Simulation summary

AM05 run on Cs2BaCdHgS4 (space group Cm) (remark: doubtful: it includes the strain energy of another functional's geometry) finished: energy of mixing from Cs2BaCd2S4 and Cs2BaHg2S4 in the C2/m structure = -0.550 meV/atom